DFT results

With HSE06 on r2SCAN geometries, we obtain for an In atom (neighbours O at 2.04, 2.11, 2.12, 2.13 and 2.46 Å; nearest metal In at 3.33 Å; 2.45 Å from the defect) at an O vacancy (charge +1; the missing O was bonded to 2 In, 1 Ga and 1 Zn; nearest metals Ga at 1.9 Å, In at 2.4 Å, In at 2.5 Å, Zn at 2.5 Å and In at 3.6 Å) in amorphous phase of In-Ga-Zn-O with 3:1:1 cation stoichiometry (remark: not checked against measurements; a learned potential made the glass; it may ionize in a larger cell; this method's Ga and In couplings were 30 to 70% too small in two measured radicals; the isotropic part lacks core polarization; this form is never the stable one in HSE06) a ¹¹⁵In isotropic hyperfine coupling constant of 203 MHz, a principal value of A(¹¹⁵In) with the smallest magnitude of 200 MHz, a second-strongest principal hyperfine coupling to the indium-115 nucleus of 201 MHz and a principal value of A(¹¹⁵In) with the largest magnitude of 208 MHz.

With LAK on r2SCAN geometries, we obtain for an In atom (neighbours O at 2.10, 2.11, 2.14 and 2.14 Å; nearest metal In at 2.93 Å; 1.91 Å from the defect) at an O vacancy (charge +1; the missing O was bonded to 2 In and 1 Zn; nearest metals In at 1.9 Å, In at 1.9 Å, Zn at 2.9 Å, Zn at 3.4 Å and Ga at 3.6 Å) in InGaZnO$_{4}$ in the amorphous state (remark: not checked against measurements; a learned potential made the glass; the isotropic part lacks core polarization; this form is never the stable one in HSE06) a ¹¹⁵In isotropic hyperfine coupling constant of 1082 MHz, a principal value of A(¹¹⁵In) with the smallest magnitude of 991 MHz, a second-strongest principal hyperfine coupling to the indium-115 nucleus of 994 MHz and a principal value of A(¹¹⁵In) with the largest magnitude of 1263 MHz.

Calculations on an In atom (neighbours O at 2.11, 2.12, 2.14, 2.17 and 2.27 Å; nearest metal Ga at 3.04 Å; 2.3 Å from the defect) at an O vacancy (charge +1; the missing O was bonded to 1 In, 2 Ga and 1 Zn; nearest metals Ga at 1.8 Å, Ga at 2.3 Å, In at 2.3 Å, Zn at 2.8 Å and Ga at 3.4 Å) in amorphous In-Ga-Zn oxide (In:Ga:Zn = 2:3:1) with r2SCAN (remark: not checked against measurements; a learned potential made the glass; this method's Ga and In couplings were 30 to 70% too small in two measured radicals; the isotropic part lacks core polarization; this form is never the stable one in HSE06) yield a ¹¹⁵In isotropic hyperfine coupling constant of 684 MHz, a principal value of A(¹¹⁵In) with the smallest magnitude of 647 MHz, a second-strongest principal hyperfine coupling to the indium-115 nucleus of 649 MHz and a principal value of A(¹¹⁵In) with the largest magnitude of 754 MHz.

With r2SCAN, we obtain for an In atom (neighbours O at 2.10, 2.11, 2.14, 2.19 and 2.21 Å; nearest metal Ga at 3.02 Å; 6.35 Å from the defect) at interstitial H (charge 0; as H on metal; nearest metals Zn at 1.7 Å, Zn at 2.6 Å, Ga at 2.9 Å, Ga at 3.2 Å and Zn at 3.3 Å) in amorphous In-Ga-Zn oxide (In:Ga:Zn = 1:2:1) (remark: a learned potential made the glass; the structure isn't a minimum in HSE06; this method's Ga and In couplings were 30 to 70% too small in two measured radicals; the isotropic part lacks core polarization; this form is never the stable one in HSE06) a ¹¹⁵In isotropic hyperfine coupling constant of 15.2 MHz, a principal value of A(¹¹⁵In) with the smallest magnitude of 14.1 MHz, a second-strongest principal hyperfine coupling to the indium-115 nucleus of 14.4 MHz and a principal value of A(¹¹⁵In) with the largest magnitude of 17.0 MHz.

Calculations on an In atom (neighbours O at 2.07, 2.16, 2.20, 2.24, 2.24 and 2.49 Å; nearest metal Zn at 2.89 Å; 3.56 Å from the defect) at interstitial H (charge 0; as H on metal; nearest metals Zn at 1.8 Å, Zn at 1.8 Å, In at 3.6 Å, In at 3.6 Å and Zn at 3.6 Å) in amorphous In-Zn oxide (In:Zn = 1:1) with HSE06 on r2SCAN geometries (remark: a learned potential made the glass; this method's Ga and In couplings were 30 to 70% too small in two measured radicals; the isotropic part lacks core polarization; this form is never the stable one in HSE06) yield a ¹¹⁵In isotropic hyperfine coupling constant of -23.8 MHz, a principal value of A(¹¹⁵In) with the smallest magnitude of -23.5 MHz, a second-strongest principal hyperfine coupling to the indium-115 nucleus of -23.8 MHz and a principal value of A(¹¹⁵In) with the largest magnitude of -24.1 MHz.

With LAK on r2SCAN geometries, we obtain for an In atom (neighbours O at 2.06, 2.13, 2.14, 2.19 and 2.20 Å; nearest metal Zn at 2.92 Å; 3.22 Å from the defect) at an O vacancy (charge +1; the missing O was bonded to 1 In and 3 Zn; nearest metals Zn at 1.7 Å, In at 1.8 Å, Zn at 2.2 Å, Zn at 2.7 Å and In at 3.2 Å) in a-In-Zn-O (cation ratio In:Zn = 1:2) (remark: not checked against measurements; a learned potential made the glass; it may ionize in a larger cell; the isotropic part lacks core polarization; this form is never the stable one in HSE06) a ¹¹⁵In isotropic hyperfine coupling constant of 151 MHz, a principal value of A(¹¹⁵In) with the smallest magnitude of 147 MHz, a second-strongest principal hyperfine coupling to the indium-115 nucleus of 148 MHz and a principal value of A(¹¹⁵In) with the largest magnitude of 158 MHz.

With HSE06 on r2SCAN geometries, we obtain for an In atom (neighbours O at 2.09, 2.18, 2.19, 2.25, 2.30 and 2.37 Å; nearest metal Ga at 3.03 Å; 3.36 Å from the defect) at an O vacancy (charge +1; the missing O was bonded to 1 In, 1 Ga and 1 Zn; nearest metals In at 2.2 Å, Ga at 2.5 Å, Zn at 2.6 Å, Zn at 2.7 Å and In at 3.4 Å) in amorphous phase of In-Ga-Zn-O with 3:2:1 cation stoichiometry (remark: not checked against measurements; a learned potential made the glass; it may ionize in a larger cell; this method's Ga and In couplings were 30 to 70% too small in two measured radicals; the isotropic part lacks core polarization; this form is never the stable one in HSE06) a ¹¹⁵In isotropic hyperfine coupling constant of 280 MHz, a principal value of A(¹¹⁵In) with the smallest magnitude of 279 MHz, a second-strongest principal hyperfine coupling to the indium-115 nucleus of 280 MHz and a principal value of A(¹¹⁵In) with the largest magnitude of 283 MHz.

With r2SCAN, we obtain for an In atom (neighbours O at 2.00, 2.13, 2.17, 2.19 and 2.21 Å; nearest metal Ga at 3.05 Å; 5.24 Å from the defect) at an O vacancy holding one H (charge 0; as H on metal; the missing O was bonded to 1 In and 2 Ga; nearest metals Ga at 1.6 Å, Ga at 1.9 Å, In at 2.5 Å, Zn at 3.3 Å and In at 3.5 Å) in amorphous phase of In-Ga-Zn-O with 1:3:2 cation stoichiometry (remark: not checked against measurements; a learned potential made the glass; it may ionize in a larger cell; this method's Ga and In couplings were 30 to 70% too small in two measured radicals; the isotropic part lacks core polarization; this form is never the stable one in HSE06) a ¹¹⁵In isotropic hyperfine coupling constant of 84.7 MHz, a principal value of A(¹¹⁵In) with the smallest magnitude of 83.3 MHz, a second-strongest principal hyperfine coupling to the indium-115 nucleus of 83.7 MHz and a principal value of A(¹¹⁵In) with the largest magnitude of 87.1 MHz.

With r2SCAN, we obtain for an In atom (neighbours O at 2.14, 2.19, 2.19, 2.19, 2.25 and 2.27 Å; nearest metal In at 3.21 Å; 4.84 Å from the defect) at an O vacancy (charge +1; the missing O was bonded to 4 In; nearest metals In at 1.9 Å, In at 2.1 Å, In at 2.4 Å, In at 2.9 Å and In at 3.7 Å) in a-In-Zn-O (cation ratio In:Zn = 5:1) (remark: not checked against measurements; a learned potential made the glass; it may ionize in a larger cell; this method's Ga and In couplings were 30 to 70% too small in two measured radicals; the isotropic part lacks core polarization; this form is never the stable one in HSE06) a ¹¹⁵In isotropic hyperfine coupling constant of 101 MHz, a principal value of A(¹¹⁵In) with the smallest magnitude of 99.0 MHz, a second-strongest principal hyperfine coupling to the indium-115 nucleus of 99.0 MHz and a principal value of A(¹¹⁵In) with the largest magnitude of 104 MHz.

With LAK on r2SCAN geometries, we obtain for an In atom (neighbours O at 2.11, 2.15, 2.15 and 2.24 Å; nearest metal Ga at 3.08 Å; 2.11 Å from the defect) with the most spin in its sphere at an O vacancy (charge +1; the missing O was bonded to 1 In and 3 Ga; nearest metals Ga at 2.1 Å, In at 2.1 Å, Ga at 2.2 Å, Ga at 2.4 Å and Ga at 3.2 Å) in amorphous In-Ga oxide (In:Ga = 1:2) (remark: not checked against measurements; a learned potential made the glass; it may ionize in a larger cell; the isotropic part lacks core polarization; this form is never the stable one in HSE06) a ¹¹⁵In isotropic hyperfine coupling constant of 4230 MHz, a principal value of A(¹¹⁵In) with the smallest magnitude of 4152 MHz, a second-strongest principal hyperfine coupling to the indium-115 nucleus of 4155 MHz and a principal value of A(¹¹⁵In) with the largest magnitude of 4384 MHz.

With r2SCAN, we obtain for an In atom (neighbours O at 2.05, 2.09, 2.14 and 2.21 Å; nearest metal In at 3.06 Å; 2.27 Å from the defect) at an O vacancy (charge +1; the missing O was bonded to 2 In and 2 Zn; nearest metals Zn at 2.0 Å, In at 2.1 Å, In at 2.3 Å, Zn at 2.5 Å and In at 3.2 Å) in amorphous In-Ga-Zn oxide (In:Ga:Zn = 1:1:2) (remark: not checked against measurements; a learned potential made the glass; this method's Ga and In couplings were 30 to 70% too small in two measured radicals; the isotropic part lacks core polarization; this form is never the stable one in HSE06) a ¹¹⁵In isotropic hyperfine coupling constant of 728 MHz, a principal value of A(¹¹⁵In) with the smallest magnitude of 711 MHz, a second-strongest principal hyperfine coupling to the indium-115 nucleus of 716 MHz and a principal value of A(¹¹⁵In) with the largest magnitude of 758 MHz.

Calculations on an In atom (neighbours O at 2.14, 2.15, 2.16, 2.18, 2.18 and 2.23 Å; nearest metal Ga at 3.04 Å; 4.71 Å from the defect) at an O vacancy (charge +1; the missing O was bonded to 2 In and 1 Ga; nearest metals Ga at 1.7 Å, In at 1.9 Å, In at 2.7 Å, Ga at 3.1 Å and Ga at 3.3 Å) in a-In-Ga-O (cation ratio In:Ga = 1:1) with LAK on r2SCAN geometries (remark: not checked against measurements; a learned potential made the glass; the isotropic part lacks core polarization; this form is never the stable one in HSE06) yield a ¹¹⁵In isotropic hyperfine coupling constant of 50.6 MHz, a principal value of A(¹¹⁵In) with the smallest magnitude of 47.5 MHz, a second-strongest principal hyperfine coupling to the indium-115 nucleus of 47.6 MHz and a principal value of A(¹¹⁵In) with the largest magnitude of 56.6 MHz.